DFT results

When GeNi2Si (space group Pmn21) is calculated with DFT (r2SCAN), the resistivity at 300 K (a) is 11 μΩ cm, the resistivity at 300 K (b) is 11 μΩ cm and the resistivity at 300 K (c) is 11 μΩ cm. When Zr4Sb2AsP (space group P-3m1) is calculated with DFT (r2SCAN), the resistivity at 300 K (a) is 32 μΩ cm and the resistivity at 300 K (c) is 48 μΩ cm. Measurements on Cu3Sn (phase not stated) find a resistivity of 8.93 μΩ cm (298 K). Measurements on Cu3Sn (ε, orthorhombic, Cmcm) find a resistivity of 8.8 μΩ cm. When ε-Cu3Sn (space group Pmmn) is calculated with PBEsol+SOC, the resistivity at 300 K (a) is 5.4 μΩ cm, the resistivity at 300 K (b) is 6.2 μΩ cm and the resistivity at 300 K (c) is 6.9 μΩ cm. When AgBaGe2Mg (space group I-4m2) is calculated with DFT (r2SCAN), the resistivity at 300 K (a) is 17 μΩ cm and the resistivity at 300 K (c) is 21 μΩ cm. When Sc2Ir5P2 (space group P4/mmm) is calculated with DFT (r2SCAN), the resistivity at 300 K (a) is 21 μΩ cm and the resistivity at 300 K (c) is 32 μΩ cm. When TiNbMo (space group P3m1) is calculated with DFT (r2SCAN), the resistivity at 300 K (a) is 36 μΩ cm and the resistivity at 300 K (c) is 22 μΩ cm. When Ge2Rh4Y (space group Pnma) is calculated with DFT-PBEsol, the resistivity at 300 K (a) is 130 μΩ cm, the resistivity at 300 K (b) is 43 μΩ cm and the resistivity at 300 K (c) is 110 μΩ cm. We ran DFT (r2SCAN) on Ag2Si2Sm (space group I4/mmm) and found that its resistivity at 300 K (a) is 12 μΩ cm and its resistivity at 300 K (c) is 13 μΩ cm.